First-principles data

Formula & Case & Method & Remark & Result \\
\hline
reduced-density amorphous InGaZnO$_{4}$ (ρ = 5.24 g cm⁻³) & Ga atom (bonded to 4 O; 2.76 Å from the defect) at an O vacancy (charge +2; the missing O was bonded to 1 In, 1 Ga and 2 Zn; nearest metals In at 2.3 Å, Zn at 2.4 Å, Zn at 2.5 Å, Ga at 2.8 Å and Zn at 3.4 Å) & LAK on r2SCAN geometries & such values missed their lab check; a learned potential made the glass & nuclear quadrupole coupling constant C_Q of ⁷¹Ga -26.8 MHz \\
amorphous ternary oxide containing indium and gallium in a mole ratio of 2 to 1 & Ga atom (bonded to 5 O; to 4 O without the defect; 3.54 Å from the defect) at an O vacancy holding one H (charge -1; as H on metal; the missing O was bonded to 3 In and 1 Ga; nearest metals In at 1.7 Å, Ga at 2.2 Å, In at 2.2 Å, Ga at 2.5 Å and Ga at 3.5 Å) & LAK on r2SCAN geometries & such values missed their lab check; a learned potential made the glass; metals trap two of the electrons, and in HSE06 such forms are almost never as stable as charge +1 & nuclear quadrupole coupling constant C_Q of ⁷¹Ga -17.6 MHz \\
non-crystalline In–Ga–Zn oxide with [In]:[Ga]:[Zn] = 1:3:2 & Ga atom (bonded to 4 O; 3.24 Å from the defect) at interstitial H (charge +1; as a hydroxyl; nearest metals Ga at 2.3 Å, Zn at 2.4 Å, Zn at 2.7 Å, Zn at 2.7 Å and Ga at 3.2 Å) & HSE06 on r2SCAN geometries & such values missed their lab check; a learned potential made the glass & nuclear quadrupole coupling constant C_Q of ⁷¹Ga 32.7 MHz \\
glassy Ga$_{2}$O$_{3}$ & Ga atom (bonded to 5 O; 3.81 Å from the defect) at an O vacancy (charge +2; the missing O was bonded to 3 Ga; nearest metals Ga at 2.6 Å, Ga at 2.8 Å, Ga at 2.8 Å, Ga at 3.0 Å and Ga at 3.2 Å) & HSE06 on r2SCAN geometries & such values missed their lab check; a learned potential made the glass; the sign means little, as η is near 1 & nuclear quadrupole coupling constant C_Q of ⁷¹Ga 11.6 MHz \\
non-crystalline In–Ga–Zn oxide with [In]:[Ga]:[Zn] = 4:2:3 & Ga atom (bonded to 5 O; 3.92 Å from the defect) at an O vacancy holding two H (charge +2; as one H on metal and a hydroxyl; the missing O was bonded to 4 In; nearest metals In at 2.1 Å, In at 2.3 Å, In at 2.6 Å, In at 2.6 Å and In at 3.3 Å) & HSE06 on r2SCAN geometries & such values missed their lab check; a learned potential made the glass & nuclear quadrupole coupling constant C_Q of ⁷¹Ga -13.4 MHz \\
amorphous In-Ga oxide (In:Ga = 1:5) & Ga atom (with a share of the trapped electrons; neighbours O at 1.84, 1.89 and 2.03 Å; nearest metal Ga at 2.57 Å; 1.54 Å from the defect) at an O vacancy (charge 0; the missing O was bonded to 3 Ga; nearest metals Ga at 1.4 Å, Ga at 1.5 Å, Ga at 2.3 Å, Ga at 2.7 Å and Ga at 3.4 Å) & r2SCAN & such values missed their lab check; a learned potential made the glass; includes a lasting rearrangement of the glass & nuclear quadrupole coupling constant C_Q of ⁷¹Ga -26.6 MHz; EFG tensor asymmetry 0.87 \\
non-crystalline In–Ga–Zn oxide with [In]:[Ga]:[Zn] = 2:2:1 & Ga atom (bonded to 6 O at 1.95 to 2.05 Å), melt-quench model no. 7, without defects & r2SCAN with semicore states & such values missed their lab check; a learned potential made the glass; the sign means little, as η is near 1 & nuclear quadrupole coupling constant C_Q of ⁷¹Ga 5.8 MHz \\
amorphous Ga-Zn oxide (Ga:Zn = 1:2) & Ga atom (bonded to 4 O at 1.80 to 1.90 Å) (the higher in coupling of 2 such), defect-free, quenched sample 1 & r2SCAN with semicore states & such values missed their lab check; a learned potential made the glass; the sign means little, as η is near 1 & nuclear quadrupole coupling constant C_Q of ⁷¹Ga 17.4 MHz \\
amorphous In-Ga-Zn oxide (In:Ga:Zn = 2:1:1) & Ga atom (bonded to 4 O; 3.37 Å from the defect) at an O vacancy (charge 0; the missing O was bonded to 2 Ga and 1 Zn; nearest metals Zn at 1.5 Å, Ga at 1.6 Å, Ga at 2.3 Å, Ga at 2.5 Å and Ga at 3.4 Å) & HSE06 on r2SCAN geometries & such values missed their lab check; a learned potential made the glass & nuclear quadrupole coupling constant C_Q of ⁷¹Ga 11.6 MHz \\
amorphous In-Ga-Zn oxide (In:Ga:Zn = 10:1:1) & Ga atom (bonded to 4 O; 2.69 Å from the defect) at interstitial H (charge +1; as a hydroxyl; nearest metals In at 2.6 Å, In at 2.6 Å, Ga at 2.7 Å, In at 3.1 Å and Zn at 3.2 Å) & HSE06 on r2SCAN geometries & such values missed their lab check; a learned potential made the glass & nuclear quadrupole coupling constant C_Q of ⁷¹Ga 10.6 MHz \\
amorphous In-Ga oxide (In:Ga = 1:1) & Ga atom (bonded to 5 O; 2.94 Å from the defect) at an O vacancy holding one H (charge -1; as H on metal; the missing O was bonded to 1 In and 2 Ga; nearest metals Ga at 1.9 Å, Ga at 2.0 Å, In at 2.2 Å, In at 3.1 Å and Ga at 3.2 Å) & LAK on r2SCAN geometries & such values missed their lab check; a learned potential made the glass; it may ionize in a larger cell; metals trap two of the electrons, and in HSE06 such forms are almost never as stable as charge +1 & nuclear quadrupole coupling constant C_Q of ⁷¹Ga -11.5 MHz \\